Computed values

Crystal  Symmetry  Method  Cell volume per atom [Å³ per atom]
monoclinic HgZn3SSe3  Cm, #8  Stillinger-Weber (force field)  23.3